Computed values

bare (110) face of tungsten, trimethylaluminium adsorbed on a full inhibitor layer of (dimethylamino)trimethylsilane (bound by SiMe3(NMe2) → SiC5H14N* + ½ H2; 2.0 per nm²), A = 1.48 nm² per cell by r2SCAN+rVV10 (remark: not checked against measurements) -> molecular adsorption energy (negative if bound) -0.53 eV
SiMe3(NEt2) adsorbed on bare Mo(110), molecularly adsorbed at 0.89 per nm² by r2SCAN+rVV10 -> net Bader charge on the adsorbate -0.14 e, work function change on adsorption -1.45 eV
the gas-phase dissociative electron attachment e⁻ + HfF3(NH3) → HfF2(NH3)⁻ (as loosely held pieces) + F by CCSD(T)//ωB97X-D3(BJ) (remark: not checked against measurements) -> thermochemical threshold energy at 0 K 6.44 eV
amorphous InGaZnO4 of low density (5.53 g/cm³), O atom (neighbours Ga at 1.85 Å (which has 4 O), Zn at 1.89 Å (4 O), In at 2.10 Å (5 O)), defect-free, quenched sample 3 by DFT (r2SCAN) (remark: not checked against measurements; a learned potential made the glass) -> initial-state O 1s binding-energy shift (relative to its element's mean in the defect-free film) -0.26 eV
gas-phase reaction Nb(iBu)F4 → NbF4 + iBu by a collision-limit estimate on CCSD(T)//PBE0-D3(BJ) (remark: not checked against measurements) -> log10 of an upper bound on the high-pressure rate constant in s⁻¹ (200 °C) -5.6, log10 of an upper bound on the high-pressure rate constant in s⁻¹ (300 °C) -1.1, log10 of an upper bound on the high-pressure rate constant in s⁻¹ (400 °C) 2.0
amorphous Si4O5N2, one CH4 molecule, at one cell's lowest site, centred 2.63 Å from the nearest atom of the undisturbed glass, closest contact H to O 2.17 Å by PBE0-D3(BJ) on r2SCAN+rVV10 geometries (remark: not checked against measurements; a learned potential made the glass) -> solution energy (from the free gas, negative if bound) 0.08 eV
two-atom system of uncharged Co and Au in free space, unrestricted formalism, lowest electronic state obtained by scalar-relativistic LDA (remark: unlike r2SCAN's) -> net number of unpaired spins (1 Å apart) 0.00, net number of unpaired spins (1.1 Å apart) 0.00, net number of unpaired spins (1.2 Å apart) 2
amorphous In-Ga-Zn oxide (In:Ga:Zn = 5:1:6), Zn atom (bonded to 4 O at 1.90 to 2.04 Å) (the higher in coupling of 2 such), defect-free, quenched sample 4 by r2SCAN with semicore states (remark: such values missed their lab check; a learned potential made the glass) -> quadrupole coupling C_Q of ⁶⁷Zn 23.2 MHz
the reaction CH2NH* → CH2N* + H* on Al-terminated γ-TiAl(110) by optB88-vdW//rev-vdW-DF2 (remark: the same calculation in rev-vdW-DF2 missed its lab check) -> activation barrier from the adsorbed reactant 0.45 eV, energy of the transition state relative to the gas-phase reactant -1.15 eV
a shorted capacitor of wurtzite Al0.67Sc0.33N (0001) on Pt(111) and under Al(111), 8 cation planes thick, ordered alloy with zigzag chains of the rarer cation, fcc Pt and fcc Al strained to fit the film, abrupt single-domain model, polarized away from the top interface, planes counted from the interface that the polarization points away from by r2SCAN+rVV10 (remark: not checked against measurements; an electrode reconstructed) -> density of states at the Fermi level in cation plane 7 0.0093 per eV per cation, density of states at the Fermi level in cation plane 8 0.019 per eV per cation
a 5-atom W cluster on monolayer 1T-HfS2, lowest form found, unreacted with the surface by rev-vdW-DF2 (remark: the same calculation in r2SCAN+rVV10 missed its lab check; rests on an intact structure that is metastable against reacting with the surface) -> binding energy per atom against isolated adatoms (positive if bound) 0.70 eV, energy to detach one atom as an isolated adatom 1.30 eV, energy per atom relative to the bulk metal 2.92 eV, binding energy per atom against free atoms (positive if bound) 5.81 eV, energy to split into adsorbed clusters of 3 and 2 atoms 3.41 eV
eta2-AlCu by PBEsol + Boltzmann transport (remark: the same calculation in r2SCAN missed its lab check) -> phonon-limited resistivity at 673 K (xx, along a) 14.0 μΩ cm, phonon-limited resistivity at 673 K (yy, along b) 9.66 μΩ cm, phonon-limited resistivity at 673 K (zz) 11.7 μΩ cm, phonon-limited resistivity at 673 K (xz) 1.63 μΩ cm, phonon-limited resistivity at 673 K (averaged over directions) 11.4 μΩ cm